Computed values

When $\mathrm{Te_{As}}$ in K$_4$Na$_2$AsBi (P$\bar{6}$m2) (1 of 4 replaced) is calculated with LDA (remark: doubtful), the total spin magnetic moment of the cell is 0.002 μ_B and the largest local magnetic moment (spin contribution) is 0.000 μ_B.
When neutral $\mathrm{Cu_{i}}$ in PdCs$_3$H$_5$ (P4/mbm) (36-site supercell) is calculated with optPBE-vdW, the total spin magnetic moment of the cell is 0.934 μ_B and the largest local magnetic moment (spin contribution) is 0.149 μ_B.
We ran r²SCAN on neutral $\mathrm{V_{Ge}}$ in ordered Mg$_2$Si$_{0.25}$Ge$_{0.75}$ (Pm$\bar{3}$m) (24-site supercell) (remark: doubtful: the moment doesn't fit the electron count, so bands are partly filled on this k-mesh) and found that its total spin magnetic moment of the cell is 0.875 μ_B and its largest local magnetic moment (spin contribution) is 0.015 μ_B.
We ran r²SCAN+rVV10 on $\mathrm{Mg_{Fe}}$ in FeNaFr$_2$Cl$_6$ (Fm$\bar{3}$m) (1 of 4 replaced) and found that its total spin magnetic moment of the cell is 14.02 μ_B and its largest local magnetic moment (spin contribution) is 3.987 μ_B.
We ran GAM on a neutral Mo vacancy in CrMoF6 (R-3) (32-atom cell) and found that its total spin magnetic moment of the cell is 18 μ_B and its largest local magnetic moment (spin contribution) is 3.062 μ_B.
When Sb substituting for S (site 5 of 5) in W2Mo2S5Se3 (Cm) (10% Sb) is calculated with LDA (remark: doubtful: the moment doesn't fit the electron count, so bands are partly filled on this k-mesh), the total spin magnetic moment of the cell is 0.667 μ_B and the largest local magnetic moment (spin contribution) is 0.136 μ_B.
When $\mathrm{Co_{Ag}}$ in Ag$_3$NO$_3$Se (R3c) (1 of 12 replaced) is calculated with PBEsol (remark: doubtful: the moment doesn't fit the electron count, so bands are partly filled on this k-mesh), the total spin magnetic moment of the cell is 2.376 μ_B and the largest local magnetic moment (spin contribution) is 2.023 μ_B.
We ran PBEsol on $\mathrm{Cu_{Co}}$ (8-fold site) in Al$_2$Co$_3$Fe (P4/mmm) (1 of 12 replaced) and found that its total spin magnetic moment of the cell is 21.38 μ_B and its largest local magnetic moment (spin contribution) is 2.824 μ_B.
When $\mathrm{Cu_{Si}}$ in silicon(IV) oxide (SiO$_2$) (P6$_3$22) (1 of 12 replaced) is calculated with r²SCAN, the total spin magnetic moment of the cell is 3 μ_B and the largest local magnetic moment (spin contribution) is 1.150 μ_B.
When Co substituting for Al (next to 3 C) in Al6C3N2 (R-3m) (1 in 18) is calculated with r²SCAN (remark: doubtful: the moment doesn't fit the electron count, so bands are partly filled on this k-mesh), the total spin magnetic moment of the cell is 1.625 μ_B and the largest local magnetic moment (spin contribution) is 1.374 μ_B.
When $\mathrm{Sb_{Te}}$ in ordered AgAlSe$_{1.5}$Te$_{0.5}$ (C2) (1 of 4 replaced) is calculated with MN15-L, the total spin magnetic moment of the cell is 1 μ_B and the largest local magnetic moment (spin contribution) is 0.234 μ_B.
When neutral $\mathrm{Vac_{V}}$ (site 3 of 3) in V$_5$KS$_8$ (C2/m) (28-site supercell) is calculated with r²SCAN, the total spin magnetic moment of the cell is 15 μ_B and the largest local magnetic moment (spin contribution) is 1.735 μ_B.
We ran r²SCAN on $\mathrm{Se_{Cl}}$ in WGdO$_4$Cl (C2/m) (1 of 4 replaced) and found that its total spin magnetic moment of the cell is 29 μ_B and its largest local magnetic moment (spin contribution) is 6.766 μ_B.
When $\mathrm{Pt_{Ge}}$ in alpha-quartz germanium(IV) oxide (P3$_1$21) (1 of 9 replaced) is calculated with AM05, the total spin magnetic moment of the cell is 2 μ_B and the largest local magnetic moment (spin contribution) is 0.904 μ_B.
When a neutral U vacancy in UCdO4 (Cmmm) (24-atom cell) is calculated with PBEsol+SOC (remark: doubtful: the moment doesn't fit the electron count, so bands are partly filled on this k-mesh), the total spin magnetic moment of the cell is 2.258 μ_B, the largest local magnetic moment (spin contribution) is 0.687 μ_B and the maximum absolute site-resolved orbital moment m$_{orb}$ is 0.022 μ_B.
When $\mathrm{Zn_{Li}}$ in B3 lithium chloride (1 of 27 replaced) is calculated with AM05, the total spin magnetic moment of the cell is 0.999 μ_B and the largest local magnetic moment (spin contribution) is 0.355 μ_B.
We ran LDA on Rh substituting for Cd in cinnabar-type CdTe (P3121) (1 in 12) (remark: doubtful) and found that its total spin magnetic moment of the cell is 0.270 μ_B and its largest local magnetic moment (spin contribution) is 0.092 μ_B.
We ran r²SCAN on neutral $\mathrm{V_{O}}$ (site 1 of 4) in CoP$_2$O$_7$ (C2) (30-site supercell) (remark: doubtful) and found that its total spin magnetic moment of the cell is 13 μ_B.
We ran r²SCAN on $\mathrm{Fe_{In}}$ (next to 4 Sb) in ordered InP$_{0.4}$As$_{0.2}$Sb$_{0.4}$ (F222) (1 of 15 replaced) (remark: doubtful: the moment doesn't fit the electron count, so bands are partly filled on this k-mesh) and found that its total spin magnetic moment of the cell is 3.667 μ_B and its largest local magnetic moment (spin contribution) is 3.228 μ_B.
We ran LDA on neutral $\mathrm{H_{i}}$ in chromium diarsenide (CrAs$_2$) (Pnn2) (36-site supercell) (remark: doubtful) and found that its total spin magnetic moment of the cell is 0.472 μ_B and its largest local magnetic moment (spin contribution) is 2.497 μ_B.
When neutral $\mathrm{V_{S}}$ (next to 1 Ca and 5 Sr) in ordered Sr$_{0.8}$Ca$_{0.2}$S (I4/mmm) (30-site supercell) is calculated with PBEsol (remark: doubtful), the total spin magnetic moment of the cell is 0.262 μ_B and the largest local magnetic moment (spin contribution) is 0.011 μ_B.
We ran PBEsol on $\mathrm{Ti_{Ca}}$ in sodalite-type C4A3 (1 of 8 replaced) (remark: doubtful: the moment doesn't fit the electron count, so bands are partly filled on this k-mesh) and found that its total spin magnetic moment of the cell is 1.75 μ_B and its largest local magnetic moment (spin contribution) is 1.199 μ_B.
When Pb substituting for In in InF3 (R-3c) (under -1.5% of biaxial strain in the (0001) plane, 1 in 8) is calculated with PBEsol, the total spin magnetic moment of the cell is 1 μ_B and the largest local magnetic moment (spin contribution) is 0.173 μ_B.
When neutral $\mathrm{Ti_{La}}$ in sodium lanthanum titanate (NaLaTi$_2$O$_6$) (R3) (40-site supercell) is calculated with LDA, the total spin magnetic moment of the cell is 1 μ_B and the largest local magnetic moment (spin contribution) is 0.444 μ_B.
We ran TM on neutral $\mathrm{Mg_{i}}$ in Mg$_2$CaAsSb (P3m1) (45-site supercell) and found that its total spin magnetic moment of the cell is 0.000 μ_B and its largest local magnetic moment (spin contribution) is 0.000 μ_B.
When Ag substituting for Pd in MnPdO4 (P21/c) (1 in 6) is calculated with r²SCAN+rVV10, the total spin magnetic moment of the cell is 1 μ_B and the largest local magnetic moment (spin contribution) is 2.531 μ_B.
We ran HSE06 on $\mathrm{Ta_{Nb}}$ (site 3 of 4) in V$_3$Nb$_4$C$_2$N$_5$ (Imm2) (25% Ta substitution) and found that its total spin magnetic moment of the cell is 3.784 μ_B and its largest local magnetic moment (spin contribution) is 1.576 μ_B.
We ran HISS on neutral $\mathrm{Hf_{V}}$ in a sheet of ordered Hf$_{0.5}$Ti$_{0.5}$VSe$_4$ (36-site supercell) (remark: doubtful) and found that its total spin magnetic moment of the cell is 7.49 μ_B and its largest local magnetic moment (spin contribution) is 1.766 μ_B.
We ran PBEsol on $\mathrm{S_{Si}}$ (11-fold site) in Al$_2$Fe$_3$Si$_3$ (P$\bar{1}$) (1 of 12 replaced) and found that its total spin magnetic moment of the cell is 2 μ_B and its largest local magnetic moment (spin contribution) is 0.427 μ_B.
When $\mathrm{As_{S}}$ (4-fold site) in Bi$_2$MnMgS$_4$Br$_2$ (C2/m) (1 of 12 replaced) is calculated with r²SCAN (remark: not the ground state), the total spin magnetic moment of the cell is 14 μ_B and the largest local magnetic moment (spin contribution) is 4.476 μ_B.
We ran revM06 on $\mathrm{Sn_{Nb}}$ in NbAgCs$_2$Se$_4$ (Fddd) (1 of 4 replaced) and found that its total spin magnetic moment of the cell is 1 μ_B.
When a neutral Sn interstitial in Sn3Pt2S10 (P-3m1) (45-atom cell) is calculated with vdW-DF (remark: doubtful), the total spin magnetic moment of the cell is 0.001 μ_B.